At the r2SCAN+U level, NiVO<sub>3</sub> (space group P-1) shows a ρ<sub>calc</sub> of 5.33 g/cm³ and an energy above the convex hull of competing phases of 12 meV per atom.
According to DFT (r2SCAN), Sc3MnNi8 (space group R3m) has a ρ<sub>calc</sub> of 6.99 g/cm³, an energy above the convex hull of competing phases of 0 meV per atom, a cohesive energy of the solid of 4.81 eV per atom and a DOS at E<sub>F</sub> of 0.61 per eV per atom.
At the r2SCAN+rVV10 level, Ag2In2SeS3 (space group C2) shows a ρ<sub>calc</sub> of 5.15 g/cm³, an energy above the convex hull of competing phases of 7 meV per atom and a cohesive energy of the solid of 3.48 eV per atom.
At the DFT (r2SCAN) level, Co<sub>8</sub>Pt<sub>3</sub> (space group C2/m) shows a ρ<sub>calc</sub> of 13.06 g/cm³, an energy above the convex hull of competing phases of 54 meV per atom, a cohesive energy of the solid of 5.05 eV per atom and a DOS at E<sub>F</sub> of 0.79 per eV per atom.
According to DFT (r2SCAN), Ti<sub>6</sub>MoCo<sub>5</sub> (space group Immm) has a ρ<sub>calc</sub> of 6.86 g/cm³, an energy above the convex hull of competing phases of 10 meV per atom, a cohesive energy of the solid of 5.13 eV per atom and a DOS at E<sub>F</sub> of 0.50 per eV per atom.
According to DFT (r2SCAN), Co2ZnGe (space group Fm-3m) has a ρ<sub>calc</sub> of 9.22 g/cm³, an energy above the convex hull of competing phases of 52 meV per atom, a cohesive energy of the solid of 3.71 eV per atom and a DOS at E<sub>F</sub> of 0.34 per eV per atom.
According to DFT (r2SCAN), Sc<sub>3</sub>Te (space group Cmcm) has a ρ<sub>calc</sub> of 4.59 g/cm³, an energy above the convex hull of competing phases of 20 meV per atom, a cohesive energy of the solid of 4.27 eV per atom and a DOS at E<sub>F</sub> of 0.73 per eV per atom.
At the r2SCAN+rVV10 level, FeTaTe<sub>3</sub> (space group P2<sub>1</sub>/m) shows a ρ<sub>calc</sub> of 7.69 g/cm³, an energy above the convex hull of competing phases of -9 meV per atom and a cohesive energy of the solid of 4.46 eV per atom.
At the r2SCAN+rVV10 level, Mg<sub>3</sub>(BO<sub>3</sub>)(OH)<sub>2</sub>F (space group P2<sub>1</sub>/m) shows a ρ<sub>calc</sub> of 2.86 g/cm³, an energy above the convex hull of competing phases of -3 meV per atom and a cohesive energy of the solid of 5.26 eV per atom.
According to DFT (r2SCAN), Ni3Rh (space group P63/mmc) has a ρ<sub>calc</sub> of 10.07 g/cm³, an energy above the convex hull of competing phases of 24 meV per atom, a cohesive energy of the solid of 4.83 eV per atom and a DOS at E<sub>F</sub> of 1.42 per eV per atom.
According to DFT (r2SCAN), NiRh2Te4 (space group C2/m) has a ρ<sub>calc</sub> of 8.48 g/cm³, an energy above the convex hull of competing phases of 55 meV per atom, a cohesive energy of the solid of 3.88 eV per atom and a DOS at E<sub>F</sub> of 0.31 per eV per atom.
According to r2SCAN+rVV10, Sr<sub>2</sub>MgTeO<sub>6</sub> (space group C2/m) has a ρ<sub>calc</sub> of 5.70 g/cm³, an energy above the convex hull of competing phases of -73 meV per atom and a cohesive energy of the solid of 5.16 eV per atom.
At the DFT (r2SCAN) level, Na<sub>2</sub>BaSi<sub>2</sub>O<sub>6</sub> (space group P2<sub>1</sub>) shows a ρ<sub>calc</sub> of 3.60 g/cm³, an energy above the convex hull of competing phases of 8 meV per atom and a cohesive energy of the solid of 5.64 eV per atom.
At the DFT (r2SCAN) level, Sr<sub>2</sub>Ag<sub>3</sub>Ga<sub>5</sub> (space group Ibam) shows a ρ<sub>calc</sub> of 6.53 g/cm³, an energy above the convex hull of competing phases of 27 meV per atom, a cohesive energy of the solid of 3.01 eV per atom and a DOS at E<sub>F</sub> of 0.38 per eV per atom.
According to DFT (r2SCAN), Sc<sub>6</sub>MnSb<sub>2</sub> (space group P-62m) has a ρ<sub>calc</sub> of 4.59 g/cm³, an energy above the convex hull of competing phases of -22 meV per atom, a cohesive energy of the solid of 4.25 eV per atom and a DOS at E<sub>F</sub> of 0.47 per eV per atom.
At the r2SCAN+U level, CaV3O6 (space group P21/c) shows a ρ<sub>calc</sub> of 4.45 g/cm³ and an energy above the convex hull of competing phases of 2 meV per atom.
At the DFT (r2SCAN) level, Sr<sub>6</sub>Mg<sub>7</sub>H<sub>26</sub> (space group C2/m) shows a ρ<sub>calc</sub> of 2.60 g/cm³, an energy above the convex hull of competing phases of 3 meV per atom and a cohesive energy of the solid of 2.61 eV per atom.
At the DFT (r2SCAN) level, Ti<sub>2</sub>CAs (space group P6<sub>3</sub>/mmc) (NSP calculation) shows a ρ<sub>calc</sub> of 5.72 g/cm³, a cohesive energy of the solid of 5.97 eV per atom and a DOS at E<sub>F</sub> of 0.64 per eV per atom.
At the DFT (r2SCAN) level, SiPN<sub>3</sub> (space group Pmn2<sub>1</sub>) shows a ρ<sub>calc</sub> of 3.01 g/cm³, an energy above the convex hull of competing phases of 61 meV per atom and a cohesive energy of the solid of 5.25 eV per atom.
According to r2SCAN+rVV10, ordered In<sub>0.75</sub>Al<sub>0.25</sub>P (space group I-42m) has a ρ<sub>calc</sub> of 4.27 g/cm³, an energy above the convex hull of competing phases of 2 meV per atom and a cohesive energy of the solid of 3.68 eV per atom.
According to DFT (r2SCAN), CuAl<sub>3</sub>As<sub>2</sub>Se<sub>2</sub> (space group P-4m2) has a ρ<sub>calc</sub> of 4.22 g/cm³, an energy above the convex hull of competing phases of 10 meV per atom and a cohesive energy of the solid of 3.86 eV per atom.
At the DFT (r2SCAN) level, Hf<sub>4</sub>C<sub>3</sub>P (space group R-3m) shows a ρ<sub>calc</sub> of 11.77 g/cm³, an energy above the convex hull of competing phases of 21 meV per atom, a cohesive energy of the solid of 7.61 eV per atom and a DOS at E<sub>F</sub> of 0.13 per eV per atom.
As measured, IrSi (Pnma) has a density of 13.067 g/cm³ (MnP type, X-ray density). According to DFT (r2SCAN), MnP-type iridium monosilicide has a ρ<sub>calc</sub> of 12.95 g/cm³, an energy above the convex hull of competing phases of -28 meV per atom, a cohesive energy of the solid of 6.63 eV per atom and a DOS at E<sub>F</sub> of 0.35 per eV per atom.
According to DFT (r2SCAN), CaLaMgTaO<sub>6</sub> (space group P2<sub>1</sub>) has a ρ<sub>calc</sub> of 6.48 g/cm³, an energy above the convex hull of competing phases of -26 meV per atom and a cohesive energy of the solid of 6.67 eV per atom.